| crystal | case | method | remark | result |
|---|---|---|---|---|
| interstitial C near the interface of SiO2 on the polar faces of 4H-SiC (model 3) | 3.6 Å into the 4H-SiC from interface 2, the C face, (000-1), of 4H-SiC against SiO2, bonded to 1 C + 3 Si at charge +2, bonded to 1 C + 3 Si at charge -2 | HISS | one site in one model; the same calculation in HSE06 missed its lab check | effective Hubbard correlation energy U of the defect at charge +1 0.85 eV |
| interstitial H near the interface of Si3N4 with GaN of either polarity | a-Si3N4/GaN(0001) (Ga face) interface 1, 2.7 Å into the a-Si3N4, 1 N bonded at q = +2, 1 Si bonded at q = -1 | TASK | one site in one model; the defect moves or rebonds away from this site; the H stays a proton, with its electrons on the stack's own atoms; its depth differs with its charge; the same calculation in HSE06 missed its lab check | effective Hubbard correlation energy U of the defect at charge 0 -0.82 eV |